## perovskite compound KTaO₃, pseudomorphic (001) layer, equibiaxial strain -2%, crystal symmetry P4mm, pseudocubic axis convention a ≤ b
DFT-LDA results
remark: not checked against measurements
mean polar displacement of Ta along a: 0.000 Å
mean polar displacement of Ta along b: 0.000 Å
mean polar displacement of Ta along c: 0.116 Å

## perovskite compound RbTaO₃, stress-free, space group Amm2, pseudocubic axes a ≤ b ≤ c
r²SCAN+rVV10 results
remark: not checked against measurements; functionals disagree on whether it's polar; one mode may be slightly unstable
mean polar displacement of Ta along a: 0.000 Å
mean polar displacement of Ta along b: 0.061 Å
mean polar displacement of Ta along c: 0.072 Å

## perovskite compound NaTaO₃, (001) film at -3% biaxial strain, space group Pna21, pseudocubic axes a ≤ b
DFT-LDA results
remark: not checked against measurements
mean polar displacement of Ta along a: 0.000 Å
mean polar displacement of Ta along b: 0.000 Å
mean polar displacement of Ta along c: 0.056 Å